Simulation summary

We ran r2SCAN on ZnMgS<sub>2</sub> (Cm, no. 8) and found that its static dielectric constant is 7.4.

We ran HSE12 on AuV<sub>8</sub> (I4/mmm, no. 139) (+1% (001) biaxial strain) and found that its density of states within about 0.2 eV of the Fermi level is 0.594 states/eV per atom, its energy relative to the unstrained cell is 2.472 meV/atom and its mean in-plane stress, positive in tension is 2.933 GPa.

We ran r2SCAN on AlGa<sub>4</sub>P<sub>3</sub>NSb (Cm, no. 8) and found that its highest zone-centre vibration of the computed cell is 668.7 cm⁻¹.

We ran r2SCAN on NiAuYGe<sub>2</sub> (I-4m2, no. 119) and found that its resistivity from phonons at 300 K (in the basal plane) is 31.43 μΩ cm, its resistivity from phonons at 300 K (along c) is 14.41 μΩ cm, its electron-phonon coupling constant λ is 0.476 and its electrons' mean free path at 300 K is 6.352 nm.

We ran mBEEF on Ca3Fe2PbO9 (P-3m1) and found that its magnetic moment is 0.40 μB/atom.

When NiFe<sub>7</sub> (Im-3m, no. 229) is calculated with PBEsol+SOC, the calculated band gap is 0.00 eV.

When dipotassium telluride (P4/nmm, no. 129) is calculated with DD-RSH-CAM, the calculated smallest direct gap is 3.362 eV.

When boron nitride (P-6m2, no. 187) (under 4.5 GPa pressure) is calculated with r²SCAN+rVV10, the lowest optical phonon at the zone centre (negative if imaginary) is 79.08 cm⁻¹.